According to transition-state theory on ωB97M-V//PBE0-D3(BJ), the gas-phase reaction GaMe2(NHMe) → GaHMe2 + HN=CH2 (remark: not checked against measurements) has a log10 of the first-order rate coefficient at the high-pressure limit, in s⁻¹, at 200 °C of -5.8, a log10 of the first-order rate coefficient at the high-pressure limit, in s⁻¹, at 300 °C of -2.5 and a log10 of the first-order rate coefficient at the high-pressure limit, in s⁻¹, at 400 °C of -0.2. According to transition-state theory on ωB97M-V//PBE0-D3(BJ), the gas-phase reaction TiCp2Et2 → TiCp2HEt + C2H4 (remark: not checked against measurements) has a log10 of the first-order rate coefficient at the high-pressure limit, in s⁻¹, at 200 °C of -1.9, a log10 of the first-order rate coefficient at the high-pressure limit, in s⁻¹, at 300 °C of 0.7 and a log10 of the first-order rate coefficient at the high-pressure limit, in s⁻¹, at 400 °C of 2.5. According to transition-state theory on ωB97M(2)//PBE0-D3(BJ), the gas-phase reaction SiHMe(OEt)2 → SiMe(OEt) + EtOH (remark: not checked against measurements) has a log10 of the first-order rate coefficient at the high-pressure limit, in s⁻¹, at 200 °C of -23.2, a log10 of the first-order rate coefficient at the high-pressure limit, in s⁻¹, at 300 °C of -16.8 and a log10 of the first-order rate coefficient at the high-pressure limit, in s⁻¹, at 400 °C of -12.3. At the transition-state theory on r2SCAN-D4//PBE0-D3(BJ) level, the gas-phase reaction SnH3F → SnH2 + HF (remark: not checked against measurements) shows a log10 of the first-order rate coefficient at the high-pressure limit, in s⁻¹, at 200 °C of -7.9, a log10 of the first-order rate coefficient at the high-pressure limit, in s⁻¹, at 300 °C of -4.1 and a log10 of the first-order rate coefficient at the high-pressure limit, in s⁻¹, at 400 °C of -1.4. According to transition-state theory on PBE0-D3(BJ), the gas-phase reaction TiCl3(NHiPr) → TiCl3(NH2) + propene (remark: not checked against measurements) has a log10 of the first-order rate coefficient at the high-pressure limit, in s⁻¹, at 200 °C of -15.7, a log10 of the first-order rate coefficient at the high-pressure limit, in s⁻¹, at 300 °C of -10.5 and a log10 of the first-order rate coefficient at the high-pressure limit, in s⁻¹, at 400 °C of -6.7. According to transition-state theory on ωB97M-V//PBE0-D3(BJ), the gas-phase reaction SbH2Br → SbH + HBr (remark: not checked against measurements; spin-contaminated; the products need a change of spin) has a log10 of the first-order rate coefficient at the high-pressure limit, in s⁻¹, at 200 °C of -9.1, a log10 of the first-order rate coefficient at the high-pressure limit, in s⁻¹, at 300 °C of -5.1 and a log10 of the first-order rate coefficient at the high-pressure limit, in s⁻¹, at 400 °C of -2.3. According to transition-state theory on PBE0-D3(BJ), the gas-phase reaction W(O)HCl3 → WOCl2 + HCl (remark: not checked against measurements; the products need a change of spin) has a log10 of the first-order rate coefficient at the high-pressure limit, in s⁻¹, at 200 °C of -6.2, a log10 of the first-order rate coefficient at the high-pressure limit, in s⁻¹, at 300 °C of -2.6 and a log10 of the first-order rate coefficient at the high-pressure limit, in s⁻¹, at 400 °C of -0.1. According to transition-state theory on ωB97M-V//PBE0-D3(BJ), the gas-phase reaction SiH2Br2 → SiBr2 + H2 (remark: not checked against measurements) has a log10 of the first-order rate coefficient at the high-pressure limit, in s⁻¹, at 200 °C of -18.7, a log10 of the first-order rate coefficient at the high-pressure limit, in s⁻¹, at 300 °C of -13.0 and a log10 of the first-order rate coefficient at the high-pressure limit, in s⁻¹, at 400 °C of -9.0. According to transition-state theory on ωB97M-V//PBE0-D3(BJ), the gas-phase reaction Se(OEt)2 → Se(OH)(OEt) + C2H4 (remark: not checked against measurements) has a log10 of the first-order rate coefficient at the high-pressure limit, in s⁻¹, at 200 °C of -14.0, a log10 of the first-order rate coefficient at the high-pressure limit, in s⁻¹, at 300 °C of -9.1 and a log10 of the first-order rate coefficient at the high-pressure limit, in s⁻¹, at 400 °C of -5.6. At the transition-state theory on PBE0-D3(BJ) level, the gas-phase reaction Zn(NHtBu)2 → Zn(NH2)(NHtBu) + Me2C=CH2 (remark: not checked against measurements) shows a log10 of the first-order rate coefficient at the high-pressure limit, in s⁻¹, at 200 °C of -15.4, a log10 of the first-order rate coefficient at the high-pressure limit, in s⁻¹, at 300 °C of -10.3 and a log10 of the first-order rate coefficient at the high-pressure limit, in s⁻¹, at 400 °C of -6.7. According to transition-state theory on r2SCAN-D4//PBE0-D3(BJ), the gas-phase reaction Hf(NEtMe)(OMe)3 → HfH(OMe)3 + MeN=CHMe (remark: not checked against measurements; the saddle lies below the separated products) has a log10 of the first-order rate coefficient at the high-pressure limit, in s⁻¹, at 200 °C of -5.3, a log10 of the first-order rate coefficient at the high-pressure limit, in s⁻¹, at 300 °C of -2.2 and a log10 of the first-order rate coefficient at the high-pressure limit, in s⁻¹, at 400 °C of 0.1. At the transition-state theory on ωB97M-V//PBE0-D3(BJ) level, the gas-phase reaction ZrEtCl3 → ZrHCl3 + C2H4 (remark: not checked against measurements; the saddle lies below the separated products) shows a log10 of the first-order rate coefficient at the high-pressure limit, in s⁻¹, at 200 °C of -0.9, a log10 of the first-order rate coefficient at the high-pressure limit, in s⁻¹, at 300 °C of 1.5 and a log10 of the first-order rate coefficient at the high-pressure limit, in s⁻¹, at 400 °C of 3.1. At the transition-state theory on PBE0-D3(BJ) level, the gas-phase reaction GeCl3(OEt) → GeHCl3 + MeCHO (remark: not checked against measurements) shows a log10 of the first-order rate coefficient at the high-pressure limit, in s⁻¹, at 200 °C of -15.8, a log10 of the first-order rate coefficient at the high-pressure limit, in s⁻¹, at 300 °C of -10.6 and a log10 of the first-order rate coefficient at the high-pressure limit, in s⁻¹, at 400 °C of -6.9. According to transition-state theory on ωB97M-V//PBE0-D3(BJ), the gas-phase reaction AlMe2(NHiPr) → AlHMe2 + HN=CMe2 (remark: not checked against measurements; the saddle lies below the separated products) has a log10 of the first-order rate coefficient at the high-pressure limit, in s⁻¹, at 200 °C of -2.5, a log10 of the first-order rate coefficient at the high-pressure limit, in s⁻¹, at 300 °C of 0.3 and a log10 of the first-order rate coefficient at the high-pressure limit, in s⁻¹, at 400 °C of 2.2. According to transition-state theory on PBE0-D3(BJ), the gas-phase reaction GeCl3(OiPr) → GeHCl3 + Me2CO (remark: not checked against measurements) has a log10 of the first-order rate coefficient at the high-pressure limit, in s⁻¹, at 200 °C of -13.6, a log10 of the first-order rate coefficient at the high-pressure limit, in s⁻¹, at 300 °C of -8.9 and a log10 of the first-order rate coefficient at the high-pressure limit, in s⁻¹, at 400 °C of -5.6. At the transition-state theory on ωB97M-V//PBE0-D3(BJ) level, the gas-phase reaction SbH2(OEt) → SbH3 + MeCHO (remark: not checked against measurements) shows a log10 of the first-order rate coefficient at the high-pressure limit, in s⁻¹, at 200 °C of -11.9, a log10 of the first-order rate coefficient at the high-pressure limit, in s⁻¹, at 300 °C of -7.4 and a log10 of the first-order rate coefficient at the high-pressure limit, in s⁻¹, at 400 °C of -4.3.